Simulation summary

V_O near the m-ZrO₂(001)/a-SiO₂ interface, interface 2, depth 3.5 Å into a-SiO₂, 2 silicon neighbors by HSE06 (remark: one site in one model) => total spin moment in charge state +1 1 μ_B, shortest Si···Si separation across the vacancy, charge state +1 2.67 Å, Hirshfeld spin on the main spin-bearing atom, Si, q = +1 0.37 μ_B
SnSSe on PtSe₂ with the S plane at the interface (S-Sn-Se upward), sliding from AbC AbC to AbC BcA stacking, site letters run upward, cations lowercase and anions uppercase, layers constrained to equal in-plane lattice constants by LDA (remark: not checked against measurements) => lattice constant 3.687 Å